First-principles data

LiTlReCl6 [P-31c] by r2SCAN+rVV10 => normalized first moment of the occupied Cl 3p projected density of states about the VBM -2.93 eV
Mn5Pd6Sn [P2/m] by DFT (r2SCAN) => N(EF) with SOC 0.34 per eV per atom
SnGe2Se3 [P3m1] by r2SCAN+rVV10 => E_above_hull 63 meV atom⁻¹, cohesive energy Ec 3.54 eV/atom, crystallographic density Dx 5.71 g/cm^3, spin-orbit-corrected formation energy per atom -0.254 eV/atom
C12H14CaN4O8 [C2/c] by r2SCAN+rVV10 => CBM effective mass 28.00 m0
CaBr2·6H2O [P321] by r2SCAN+rVV10 => O 2p electron count per atom (filled states) 5.0, normalized first moment of the occupied O 2p projected density of states about the VBM -4.57 eV, H 1s electron count per atom (filled states) 0.4, normalized first moment of the occupied H 1s projected density of states about the VBM -7.30 eV, Br 4p electron count per atom (filled states) 5.6, normalized first moment of the occupied Br 4p projected density of states about the VBM -0.94 eV
Ti3Sn [Pm-3m] by DFT (r2SCAN) => Im ε_inter at ħω = 3 eV 10, Im ε_inter at ħω = 5 eV 6.7
LaPtZn2Ga [Imm2] by DFT (r2SCAN) => ⟨V_Bader⟩(La) 22.0 Å^3, ⟨V_Bader⟩(Pt) 25.6 Å^3, ⟨V_Bader⟩(Zn) 16.5 Å^3, ⟨V_Bader⟩(Ga) 17.3 Å^3
SrAl2 [P4/nmm] by DFT (r2SCAN) => reflectance at 450 nm 59 %, reflectance at 550 nm 64 %, reflectance at 633 nm 62 %, reflectance at 650 nm 61 %
Y3Zn2In [P4/mmm] by DFT (r2SCAN) => elastic tensor component C11 95.0 GPa, elastic tensor component C12 43.5 GPa, elastic tensor component C13 53.6 GPa, elastic tensor component C33 90.1 GPa, elastic tensor component C44 52.8 GPa, elastic tensor component C66 50.9 GPa
SrGdCuSe2S [Cmcm] by DFT (r2SCAN) => minimum copper–sulfur bond distance d_min 2.41 angstrom, minimum copper–selenium bond distance d_min 2.45 angstrom, minimum gadolinium–sulfur bond distance d_min 2.77 angstrom, minimum strontium–sulfur bond distance d_min 3.03 angstrom
ScMg2In [Cmcm] by DFT (r2SCAN) => bulk resistivity times mean free path along the axis where the product is largest 26.5 ×10⁻¹⁶ Ω m²
Fe4Pd4Pt [I4/mmm] by DFT (r2SCAN) => C_abs/V of a small sphere in water (400–700 nm) 13 μm²/μm³, C_abs/V of a small sphere in water (700–1350 nm) 4.5 μm²/μm³